Q: What does HSE give for a pair made of a Mn-for-Ga substitution and a Sc-for-Ga substitution (Mn_Ga–Sc_Ga) in gallium nitride (GaN) (charge 0, spin 2, about Cs symmetry, nucleus: Ga with 4 N at 1.94 to 1.95 Å, 3.28 Å from the atom with the most spin, mean of 2 alike)?
A: The CQ(⁶⁹Ga) is 5.22 MHz, the quadrupolar asymmetry parameter ηQ is 0.55, the Voronoi spin population of the atom is 0.007 electrons, the PAW-sphere s spin population of the atom is 0.002 electrons, the PAW-sphere p spin population of the atom is 0.003 electrons and the atomic d spin population ρd (PAW sphere) is 0.002 electrons.